Calculated properties

Crystal	Symmetry	Case	Method	Result	observed
SrHOI	P63mc	(11-20) surface, 4.2 Å film	MACE-MPA-0 (machine-learned potential)	surface energy 0.3 J/m2	-
CoMo₂W₂ (010) surface	Cm, No. 8	4.7 Å film	HSE06	density of states within about 0.2 eV of the Fermi level 0.502 states/eV per atom; spin polarisation near the Fermi level -12.84 %; largest spin moment on one atom 1.950 μB	-
AlV₃Zr₂	R3̄m, No. 166	neutral vanadium vacancy (Vac_V), 24-atom cell	mBEEF	density of states within about 0.4 eV of the Fermi level 1.312 states/eV per atom	-
Sn₄Cu (101) surface	P4/nbm, No. 125	8.6 Å film	r2SCAN	surface energy 0.4 J/m2	-
CuTi₅Sb₂	I4/mcm, No. 140	-	PBEsol	density of states within about 0.4 eV of the Fermi level 1.167 states/eV per atom	-
SnHf₂GeO₈	Cmm2, No. 35	neutral Ge-on-Sn antisite (Ge_Sn), 48-atom cell	HSE06	mean outward shift of the defect site's first shell of neighbours -0.120 Å; largest shift of a host atom 0.133 Å	-
InGaZnO₄ (indium gallium zinc oxide)	R3m, No. 160	-	HSE06	theoretical widest gap near the Fermi level 3.035 eV; theoretical gap between filled and empty levels 3.035 eV	InGaZnO4 (R-3m): band gap 3.5 eV (single crystal)
monoclinic yttrium(III) oxide	-	As-on-O substitution (As_O) (site 5 of 5), 1 in 18	r2SCAN	substitution energy 7.7 eV	-
Li₃TeF	Pm3̄m, No. 221	-	LDA	shear modulus (Hill average) 35.42 GPa; Young's modulus (Hill average) 85.42 GPa; elastic constant C11 91.97 GPa; elastic constant C12 26.62 GPa; elastic constant C44 37.37 GPa; Poisson's ratio (Hill average) 0.206	-
Ir₄Zr₃	R3̄, No. 148	Mn-on-Ir substitution (Mn_Ir) (14-fold site), 1 in 16	r2SCAN	substitution energy 0.0 eV	-
PtNiCu6	C2/m	-	r2SCAN	density of states within about 0.4 eV of the Fermi level 0.493 states/eV per atom	-
Al₂W₃Ti₃	R32, No. 155	-	BEEF-vdW	density of states within about 0.2 eV of the Fermi level 1.126 states/eV per atom	-